Computed values

With PET-OMAD-S (machine-learned potential), we obtain for Pb3Sn3S2Se4 (space group P-3m1) (+1.5% uniaxial strain along [1-100]) a strain-induced change in total energy of 0.739 meV/atom and a longitudinal stress in uniaxial tension (+) or compression (−) of 0.604 GPa.
With PBEsol, we obtain for orthorhombic InYO₃ (-1.5% biaxial strain in the (001) plane) a strain-induced change in total energy of 4.833 meV/atom and a mean in-plane normal stress in the tension-positive convention of -4.084 GPa.
With r2SCAN, we obtain for VTlK₂Se₄ (space group No. 121) (+2% uniaxial strain along [001], other dimensions held) a strain-induced change in total energy of 1.936 meV/atom and a longitudinal stress in uniaxial tension (+) or compression (−) of 0.986 GPa.
With HSE06, we obtain for SnCo₂Mn (space group No. 225) (+3% biaxial strain in the (001) plane) (remark: doubtful) a strain-induced change in total energy of 10.58 meV/atom and a mean in-plane normal stress in the tension-positive convention of 3.310 GPa.